Computed values

crystal & space group & case & method & remark & E_form [eV] \\
\hline
Hf3Sn2Se5Te5 & P1, #1 & neutral Se monovacancy (VSe) (site 5 of 5), 30-atom cell, μ_i = μ_i(pure element) & optB88-vdW & doubtful: it includes the strain energy of another functional's geometry & 3.20 \\